According to WC, sodium ferrite (NaFeO2) (No. 166) (moments aligned ferromagnetically) has a magnetic moment of 0.2 μB per atom.

According to DFT-r2SCAN, TiCoF6 (No. 225) ((001) in-plane biaxial strain of -3%) (remark: not the ground state) has a magnetic moment of 0.4 μB per atom.

According to r2SCANh, MnCuO2 (No. 2) (under 3 GPa pressure) has a magnetic moment of 0.0 μB per atom.

At the DFT-r2SCAN level, Co2Cr2O7 (Fdd2) shows a magnetic moment of 0.0 μB per atom.

At the WC level, GaPr3C (No. 221) shows a magnetic moment of 1.5 μB per atom.

According to PBE+U, Eu3Pd8CuAs6 (C2/m) has a magnetic moment of 0.4 μB per atom.

At the DFT (LDA) level, VPbO3 (No. 99) (magnetic moments reversed on every other (100) plane) shows a magnetic moment of 0.0 μB per atom.

At the DFT-PBEsol level, AlTiLu2O6 (No. 225) shows a magnetic moment of 0.1 μB per atom.